{"formula": "YCuSe2", "sg": "C2/m", "xc": "r²SCAN", "mean distance from the Y site to its 9 nearest neighbours [Å]": 3.025}